Simulation summary

With r²SCAN, we obtain for the orthorhombic tantalum tungsten boride TaWB(111) surface in Cmcm, #63 (remark: on (111), next to Ta) a barrier to splitting adsorbed H2O in r2SCAN of 0.56 eV and a transition-state energy for splitting H2O in r2SCAN of -0.444 eV.
Calculations on the monoclinic titanium tantalum carbide Ti<sub>4</sub>Ta<sub>2</sub>C<sub>5</sub>(131) surface in C2/m, #12 with r²SCAN (remark: on (131), O next to Ta, H to C and Ta) yield a barrier to splitting adsorbed H2O in r2SCAN of 0.42 eV and a transition-state energy for splitting H2O in r2SCAN of -0.37 eV.
With r²SCAN, we obtain for the tetragonal barium palladium indium germanide BaPdIn<sub>2</sub>Ge(112) surface in I4mm, #107 (remark: on the Pd side of (112), O next to Ba and In, H to Ba and Pd) a barrier to splitting adsorbed H2O in r2SCAN of 0.90 eV, a barrier to splitting gaseous H2O in r2SCAN of 0.25 eV and a transition-state energy for splitting H2O in r2SCAN of 0.251 eV.
Calculations on the orthorhombic intermetallic Ca<sub>2</sub>In(210) surface in Pnma, #62 with r²SCAN (remark: on (210), O next to Ca, H to Ca and In) yield a barrier to splitting adsorbed H2O in r2SCAN of 0.03 eV, an energy of H2O's fragments side by side in r2SCAN of -2.92 eV and a transition-state energy for splitting H2O in r2SCAN of -1.062 eV.